{"formula": "bare (010)-oriented β-Ga₂O₃ surface", "case": "surface Ga atom (bonded to 3 O, and to N of the adsorbate; level with the adsorbate-free surface's top heavy atom; Ga-O 1.78 to 1.88 Å, Ga-adsorbate N 2.05 Å) beside reacted SiMe2(NMe2)2 (split into C4H12NSi (on Ga and O) and C2H6N (on Ga)), areal coverage of 0.73 per square nanometer", "xc": "r²SCAN ΔSCF on r²SCAN+rVV10 geometries", "remark": "its lab check passed, but had no case like this; the surface is metastable, as it has a lower form; other products may be lower", "XPS chemical shift of Ga 2p3/2 from the substrate component [eV]": -0.19, "initial-state contribution to the Ga 2p3/2 core-level shift relative to the substrate peak [eV]": -0.06, "screening component of the substrate-referenced gallium 2p3/2 binding-energy shift [eV]": -0.13}